Crystal	Theory	Remark	Result
a-H50C35Si8O7 (1.895 g/cc)	DFT (r2SCAN)	a learned potential made the glass	static relative permittivity εr 4.43
amorphous As50Sb17Te33	r2SCAN+rVV10	a learned potential made the glass	density 5.514 g/cm³; Young's modulus E 24.9 GPa; mean coordination number (MCN) 2.74; mean nearest-neighbour bond distance 2.666 Å; energy of formation from the elements 0.0923 eV per atom
amorphous 58.1PbO–16.3Bi2O3–25.6TeO2 (mol%)	DFT (r2SCAN)	a learned potential made the glass	static relative permittivity εr 17.6
amorphous 84.7ZnO–5.8In2O3–9.5SiO2 (mol%)	r2SCAN+rVV10	a learned potential made the glass	density 5.453 g/cm³; Young's modulus E 92.8 GPa; average cation coordination 4.34; mean nearest-neighbour bond distance 1.982 Å; energy of formation from the elements -1.75 eV per atom
amorphous 70.1SiO2–16.2Y2O3–8.4B2O3–5.2Al2O3 (mol%)	DFT (r2SCAN)	a learned potential made the glass	static relative permittivity εr 7.38
amorphous 67.1SiO2–22Al2O3–11ZrO2 (mol%)	r2SCAN with HSE06's shift	a learned potential made the glass	computed optical gap E_opt from Tauc extrapolation 5.80 eV; refractive index n at λ = 633 nm 1.583
a-As29Ge11Se35Te25	r2SCAN+rVV10	a learned potential made the glass	density 4.736 g/cm³; Young's modulus E 17.5 GPa; mean coordination number (MCN) 2.54; mean nearest-neighbour bond distance 2.509 Å; energy of formation from the elements -0.0160 eV per atom
a-Si0.75Al0.25O1.364N0.341	r2SCAN+rVV10	a learned potential made the glass	density 2.468 g/cm³; Young's modulus E 98.8 GPa; average cation coordination 4.05; mean nearest-neighbour bond distance 1.697 Å; energy of formation from the elements -2.55 eV per atom
amorphous 85.7SiO2–14.3Li2O (mol%)	r2SCAN with HSE06's shift	a learned potential made the glass	computed optical gap E_opt from Tauc extrapolation 7.05 eV; refractive index n at λ = 633 nm 1.498
amorphous Ge33Se67	DFT (r2SCAN)	a learned potential made the glass	static relative permittivity εr 8.45
a-H50B18N18C14 (2.080 g/cc)	r2SCAN+rVV10	a learned potential made the glass	Young's modulus E 168 GPa; mean coordination number (MCN) 3.68; mean nearest-neighbour bond distance 1.517 Å; energy of formation from the elements -0.277 eV per atom; mean normal stress (positive in compression) 20 GPa
amorphous Ge33Te49S18	r2SCAN with HSE06's shift	a learned potential made the glass; this method failed a lab check: Tauc gap, between like materials	computed optical gap E_opt from Tauc extrapolation 0.675 eV
amorphous Ge16Sb9Se75	r2SCAN with HSE06's shift	a learned potential made the glass	refractive index n at λ = 1550 nm 2.658
amorphous Co74B14Si7Al5	DFT (r2SCAN)	a learned potential made the glass	density 7.841 g/cm³; mean coordination number (MCN) 12.3; mean nearest-neighbour bond distance 2.445 Å; energy of formation from the elements -0.0388 eV per atom
amorphous 68.4SiO2–19.7K2O–6.6P2O5–5.3B2O3 (mol%)	DFT (r2SCAN)	a learned potential made the glass	static relative permittivity εr 5.54
amorphous 41.8La2O3–44HfO2–7.1PbO–7.1TeO2 (mol%)	DFT (r2SCAN)	a learned potential made the glass	static relative permittivity εr 22.5
amorphous Si24Ag20S56	r2SCAN with HSE06's shift	a learned potential made the glass	refractive index n at λ = 1550 nm 2.206
a-As50Te30Se20	r2SCAN+rVV10	a learned potential made the glass	density 5.048 g/cm³; Young's modulus E 18.7 GPa; mean coordination number (MCN) 2.53; mean nearest-neighbour bond distance 2.554 Å; energy of formation from the elements 0.0704 eV per atom
a-As48Ge20Te32	r2SCAN+rVV10	a learned potential made the glass	density 5.141 g/cm³; Young's modulus E 27.2 GPa; mean coordination number (MCN) 2.90; mean nearest-neighbour bond distance 2.559 Å; energy of formation from the elements 0.0874 eV per atom
amorphous B50Ca22Si20Al8 oxide	DFT (r2SCAN)	a learned potential made the glass	static relative permittivity εr 5.93
amorphous Bi63Al24Zn13 oxide	r2SCAN+rVV10	a learned potential made the glass	density 7.325 g/cm³; Young's modulus E 59.9 GPa; average cation coordination 4.71; mean nearest-neighbour bond distance 2.137 Å; energy of formation from the elements -1.78 eV per atom
amorphous 73.4SiO2–13.9Na2O–12.7Al2O3 (mol%)	r2SCAN with HSE06's shift	a learned potential made the glass	computed optical gap E_opt from Tauc extrapolation 6.36 eV; refractive index n at λ = 633 nm 1.497
amorphous Si56Al38Ca6 oxide	DFT (r2SCAN)	a learned potential made the glass	static relative permittivity εr 5.44
amorphous Si59La21Ti15Zr5 oxide	r2SCAN with HSE06's shift	a learned potential made the glass	computed optical gap E_opt from Tauc extrapolation 4.55 eV; refractive index n at λ = 633 nm 1.777
a-Ge20Te32S24Se24	r2SCAN with HSE06's shift	a learned potential made the glass; this method failed a lab check: Tauc gap, between like materials	computed optical gap E_opt from Tauc extrapolation 1.17 eV
W50Si37Mo13 metallic glass	DFT (r2SCAN)	a learned potential made the glass	density 12.74 g/cm³; mean coordination number (MCN) 12.1; mean nearest-neighbour bond distance 2.773 Å; energy of formation from the elements 0.0785 eV per atom
a-Ge50As12S22Se16	r2SCAN with HSE06's shift	a learned potential made the glass	refractive index n at λ = 1550 nm 3.838
amorphous 87.6ZnO–12.4Ga2O3 (mol%)	r2SCAN+rVV10	a learned potential made the glass	density 5.361 g/cm³; Young's modulus E 88.7 GPa; average cation coordination 4.18; mean nearest-neighbour bond distance 1.961 Å; energy of formation from the elements -1.65 eV per atom
amorphous 43.9La2O3–56.1ZrO2 (mol%)	DFT (r2SCAN)	a learned potential made the glass	static relative permittivity εr 26.6
a-Si0.72La0.28O1.029N0.554	DFT (r2SCAN)	a learned potential made the glass	static relative permittivity εr 12.5
a-As27Sb18Te45.1Se9.9	r2SCAN+D3	a learned potential made the glass	computed Eg excluding tail states 1.06 eV
amorphous As8Te60S32	r2SCAN with HSE06's shift	a learned potential made the glass	refractive index n at λ = 1550 nm 4.205